Calculated properties

- AgInO5Se (space group C2/c): r2SCAN volume 14.1 Å³/atom
- ZnCd2TeO6 (space group R3): r2SCAN mean Bader basin volume (Cd) 14.2 Å³, mean Bader basin volume (Zn) 8.7 Å³, mean Bader basin volume (Te) 8.5 Å³, mean Bader basin volume (O) 12.1 Å³